Calculated properties

compound	method	remark	result
CoAl(110) on C(001) (diamond structure)	r²SCAN+rVV10	this method failed its lab check	work of separation 3.34 J m⁻²; effective work of adhesion min(W_sep, 2γ_metal) 3.34 J m⁻²; θc 75 °
YZn/GaN(0001) interface	r²SCAN with HSE06 band edges	this method failed its lab check	n-type Schottky barrier 0.09 eV; p-type Schottky barrier 3.06 eV